We ran r²SCAN on LaNbRh2Bi2 (space group #31) and found that its mean Bader basin volume (La) is 22.5 Å³, its mean Bader basin volume (Nb) is 16.7 Å³, its mean Bader basin volume (Rh) is 22.3 Å³ and its mean Bader basin volume (Bi) is 29.3 Å³.
When Hf2Zr2C3O (space group #166) is calculated with r²SCAN, the volume is 12.6 Å³ per atom.
We ran r²SCAN on Ba4AgO (space group #63) and found that its net moment is 0.08 μB per atom.
We ran r²SCAN+rVV10 on K4LaAc3Se8 (space group #166) and found that its volume is 33.4 Å³ per atom.
We ran r²SCAN on Mg8PtAg2 (space group #12) and found that its reflectance (450 nm) is 73 %, its reflectance (550 nm) is 78 %, its reflectance (633 nm) is 73 % and its reflectance (650 nm) is 71 %.
We ran r²SCAN on BaSrAl2Ge2 (space group #164) and found that its plasma frequency is 3.52 eV, its rms Fermi velocity is 5.47 ×10⁵ m/s, its resistivity times mean free path is 22.1 ×10⁻¹⁶ Ω m², its lowest plasma frequency is 2.69 eV, its highest plasma frequency is 3.87 eV and its resistivity times mean free path along best axis is 18.4 ×10⁻¹⁶ Ω m².
When Y3MgIr3Zn2 (space group #38) is calculated with r²SCAN, the states at the Fermi level is 0.45 per eV per atom.
When Ba2MgPt3Sn4 (space group #115) is calculated with r²SCAN, the volume is 25.0 Å³ per atom.